DFT results

a polar o-phase (Pca21) Hf0.5Zr0.5O2 (111) layer between two grounded Rh (111) contacts (6 cation planes thick, ordered alloy, fcc Rh strained to fit the film, abrupt single-domain model, polarization counted from cubic fluorite, with 1/2 O added and 1/2 H added for each outermost cation at its top interface, polarized away from the top interface, at the interface that the polarization points away from) was studied in r²SCAN+rVV10 (remark: not checked against measurements), where its number of contacts per unit area between film O and electrode Rh atoms equals 13.3 per nm², its shortest O(film)–Rh(electrode) distance equals 2.04 Å, its mean interfacial bond length between film O and electrode Rh equals 2.12 Å, its number of contacts per unit area between film Hf and electrode Rh atoms equals 2.2 per nm², its shortest Hf(film)–Rh(electrode) distance equals 3.53 Å and its mean interfacial bond length between film Hf and electrode Rh equals 3.53 Å.